Compound; System; Method; Remark; Molecular adsorption energy (negative if bound) [eV]
amorphous SiO2 with 4.1 OH per nm²; "tetrakis(dimethylamido)hafnium adsorbed on a full inhibitor layer of butylphosphonic acid (bound by BuPO3H2 + OH* → PC4H10O3* + H2O; 3.4 per nm²), less one molecule per cell,, 1.45 nm² cell"; optB88-vdW//r2SCAN+rVV10; "not checked against measurements; one patch of a glass that a learned potential made; the slab has a lower form"; -1.76